When S-site Sb (next to 1 Pt and 2 Zr) in Pt2ZrS2Se4 (No. 8) (with 25% antimony) is calculated with rVV10, the calculated electronic gap between occupied and empty levels is 0.000 eV.
When the Au8PdMg2(110) surface (No. 12) (d_slab = 7.8 Å) is calculated with r2SCAN, the surface formation energy is 1.23 J/m².
When Rh7In3 (P-1) is calculated with r2SCAN, the lattice parameter a is 4.051 Å, the unit cell dimension b is 5.545 Å and the unit cell dimension c is 7.388 Å.
When HfZr3TiN5 (I4mm) is calculated with r2SCAN, the lattice parameter a is 3.197 Å and the unit cell dimension c is 22.57 Å.
We ran HSE06 on MgYAuCu (F-43m) and found that its density of states within about 0.2 eV of the Fermi energy is 0.550 states/eV per atom and its mean Fermi speed is 6.521 10⁵ m/s.
We ran PBEsol+D3(BJ) on the Ga3NP2(010) surface (No. 44) (d_slab = 21.9 Å) and found that its valence band maximum below the vacuum level is 5.21 eV.
We ran PBEsol on a neutral Mo antisite on the Al site in MoAlCN (No. 156) (36-atom host supercell) and found that its density of states within about 0.4 eV of the Fermi energy is 0.439 states/eV per atom.
When a neutral K vacancy (site 1 of 2) in K3ZrTa2O9 (P-3m1) (45-atom cell, from the pure elements) is calculated with HSE06 (remark: doubtful: it includes the strain energy of another functional's geometry), the energy of formation is 5.44 eV.